Simulation summary

According to LDA, Co3AgAl4 in P3m1 (in the Co3CuAl4 lattice) has a magnetic moment of 0.31 Bohr magnetons per atom.

According to PBEsol, Ti5Ga2 in C2/m has a calculated energy band gap of 0.00 eV.

At the r2SCAN level, Mg2HgZn2Se5 in R3m shows an E_form of -0.95 eV/atom.

At the HSE06 level, Hf2SnSiO8 in P2/m shows a calculated energy band gap of 4.04 eV.